- CuScSn (100) surface (space group F-43m): r2SCAN surface energy 1.46 J/m2
- CN8V9 (space group P-6m2), spin-orbit: if heavy: r2SCAN phonon-limited resistivity at 300 K along the best direction in r2SCAN, with any correction for spin-orbit coupling 23.09 μΩ cm, ratio of the highest to the lowest resistivity by direction in r2SCAN, with any correction for spin-orbit coupling 1.40, phonon-limited resistivity at 77 K by Ziman's formula in r2SCAN, with any correction for spin-orbit coupling 0.66 μΩ cm, rise of the phonon-limited resistivity with temperature at 300 K 0.554 % per K, Drude lifetime of the electrons at 300 K in r2SCAN, with any correction for spin-orbit coupling 25.5 fs, plasma energy in r2SCAN, with any correction for spin-orbit coupling 2.74 eV
- RuSb4 (space group P21/c): r²SCAN+rVV10 bulk modulus 86 GPa
- SrNiAl3 (space group I4mm): r2SCAN shear modulus 41 GPa, Young's modulus 104 GPa